DFT results

Pd4La3Ge4 (No. 71) / DFT-r2SCAN / ρ 7.99 g/cm³ / E_compound − E_competing phases -2 meV atom⁻¹ / cohesive energy E_c 4.94 eV per atom / density of states at the Fermi level 0.64 per eV per atom
ZnHgSeS (No. 160) / DFT-HSE06 / V/N 24.5 Å³ per atom
AuIn3O6 (P-1) / ensemble Monte Carlo (on r2SCAN's valleys corrected by HSE06) / mean electron velocity over the first 50 nm of travel (E = 300 kV/cm) 1.89 10⁷ cm/s / electron drift velocity v_d at E = 300 kV/cm 1.15 10⁷ cm/s
Ca5Si2N6 (No. 12) / r2SCAN with the gap of HSE06, with independent particles / maximum principal index of refraction at λ = 532 nm 2.24
wolframite-type WMgO4, gap: HSE06, wavelength: 1000, thickness: 500 / r2SCAN with independent particles and HSE06's gap / polarization-dependent absorption edge shift 0.21 eV / α(1000 nm) 0.00 per μm / maximum theoretical power conversion efficiency (PCE) of a solar absorber layer 500 nm thick 0.0 % / ion-clamped dielectric constant within the independent-particle approximation (IPA) 4.34 / Abbe no. 29.8
ZrCaN2 (No. 166) / r2SCANh, of the electrons alone, at long wavelengths / optical anisotropy Δn 0.288 / optical index n 2.790
TiSiO4 (No. 65) / DFT-r2SCAN / bulk modulus B_0 269 GPa
Ruddlesden-Popper Cr2Sr3O7 (No. 139) / Meep, on r2SCAN+U with the gap of HSE06 / wire grid polarizer contrast ratio at 365 nm 6.2 dB / wire-grid polarizer transmittance at 365 nm 83 %
IrNi3Y2 (No. 166) / DFT-PBEsol / computed E_g 0.00 eV
V3K2O8 fresnoite / r2SCAN+U with the gap of HSE06, with independent particles / optical constant k of the film at 365 nm 0.29 / Re(ñ) of the film at 365 nm 2.01
CuHfGe2 (No. 129) / DFT-r2SCAN / V/N 16.1 Å³ per atom
HfCuKS3 (No. 63) / DFT-r2SCAN / magnetic moment 0.00 μB per atom